Computed values

When the (101) facet of Mn-Fe-Ni compound MnFe2Ni3 (space group P4/mmm) (7.2 Å thick layer) is calculated with PET-OMat-S (machine-learned potential), the surface energy γ is 2.37 J/m^2.
When Sb_P^{0} (site 2 of 3) in As2 Ga6 P3 Sb1 (space group Pmm2) (24 atoms per supercell) is calculated with DFT-HSE06, the calculated widest gap in the density of states around EF is 1.465 eV and the calculated electronic gap between occupied and empty levels is 1.465 eV.
We ran DFT-HSE06 on Va_Zr^{0} in Zr-Ta-Co compound ZrTaCo4 (space group F-43m) (24-atom supercell, referenced to the pure elements) (remark: doubtful: it includes the strain energy of another functional's geometry) and found that its E_f is 1.43 eV.
When Cs3K2AgSb2 (cesium potassium silver antimonide) (space group R-3m) is calculated with DFT-r2SCAN, the heat of formation is -0.56 eV atom⁻¹.